Computed values

At the r2SCAN meta-GGA level, RuRhCo2Al4 (I4/mmm) (+1.5% biaxial strain in the (001) plane, other dimensions held) shows a strain-induced change in total energy of 8.164 meV/atom and a mean in-plane normal stress in the tension-positive convention of 6.861 GPa.

According to DFT (PBEsol), ScF$_{3}$ (scandium(III) fluoride) (No. 221) (-2% uniaxial deformation along [110]) has a strain-induced change in total energy of 1.451 meV/atom and a σ$_{uniaxial}$ (tensile > 0) of -1.266 GPa.

At the DFT (PBEsol) level, ordered Cd$_{0.75}$Hg$_{0.25}$Se (No. 6) ((100) biaxial strain, ε = -2.4%) shows a strain-induced change in total energy of 9.049 meV/atom and a mean in-plane normal stress in the tension-positive convention of -2.081 GPa.

At the SevenNet-0 (machine-learned potential) level, Co9Cu5 (Amm2) (+3.6% biaxial strain in the (001) plane) shows a strain-induced change in total energy of 15.81 meV/atom and a mean in-plane normal stress in the tension-positive convention of 5.977 GPa.

At the PET-OMAD-S (machine-learned potential) level, Au$_{2}$YZn$_{5}$ (No. 71) ((001) biaxial strain, ε = +1.5%) shows a strain-induced change in total energy of 2.702 meV/atom and a mean in-plane normal stress in the tension-positive convention of 1.642 GPa.

According to AM05, AlHf2NbO8 (I-4m2) (-2.4% biaxial strain in the (001) plane, other dimensions held) has a strain-induced change in total energy of 22.52 meV/atom and a mean in-plane normal stress in the tension-positive convention of -12.41 GPa.

According to GFN1-xTB (tight binding), ordered MoS$_{0.5}$Se$_{1.5}$ (No. 156) ((0001) plane strained biaxially by +3%, remaining dimensions unchanged) (remark: doubtful: it relaxed to a cell whose proportions differ from the given one's by over 8%) has a strain-induced change in total energy of 16.98 meV/atom and a mean in-plane normal stress in the tension-positive convention of 4.410 GPa.

According to PET-OMAD-S (machine-learned potential), Cu3Ti-type Cu$_{3}$Sn (ε = +2.4% along [010], all other strain components zero) has a strain-induced change in total energy of 3.831 meV/atom and a σ$_{uniaxial}$ (tensile > 0) of 3.507 GPa.

According to PET-MAD-S 1.6 (machine-learned potential), GePb$_{7}$Sn$_{8}$ (No. 81) ((110) biaxial strain, ε = -2.4%) has a strain-induced change in total energy of 9.249 meV/atom and a mean in-plane normal stress in the tension-positive convention of -1.655 GPa.

According to DFT (PBEsol), orthorhombic Bi2Se3 (Pnma) (+0.75% uniaxial strain along [010]) has a strain-induced change in total energy of 0.260 meV/atom and a σ$_{uniaxial}$ (tensile > 0) of 0.414 GPa.

At the SOGGA level, ordered Ga$_{0.625}$Al$_{0.375}$P (No. 38) (-2% uniaxial deformation along [001]) shows a strain-induced change in total energy of 2.275 meV/atom and a σ$_{uniaxial}$ (tensile > 0) of -1.732 GPa.

According to PET-OMat-S (machine-learned potential), CoPtAl2 (P21) (-1.5% uniaxial strain along [100]) has a strain-induced change in total energy of 1.872 meV/atom and a σ$_{uniaxial}$ (tensile > 0) of -2.976 GPa.